Calculated properties

formula; case; theory; remark; calculated mean energy of the second-lowest minority-spin impurity band in the gap (above the valence band edge) [eV]; calculated bottom of the second-lowest minority-spin impurity band in the gap (above the valence band edge) [eV]; calculated top of the second-lowest minority-spin impurity band in the gap (above the valence band edge) [eV]; filling of the second-lowest minority-spin impurity band in the gap [%]; share on Be of the second-lowest minority-spin impurity band in the gap [%]; share on Be's neighbors of the second-lowest minority-spin impurity band in the gap [%]
hexagonal SiC (4H, P6₃mc) with 3.0×10²¹ Be atoms/cm³ occupying 6.25% of the C positions; r2SCAN cell dimensions of the dopant-free crystal, periodic neutral dopants, k site 4-fold coordinated by Si, local point group 3m, spin-orbit effects excluded; TASK on r²SCAN geometries; "not checked against measurements; another form is close in energy, and other methods may prefer it; the valence band edge is ill-defined"; 1.06; 0.69; 2.49; 81; 29; 32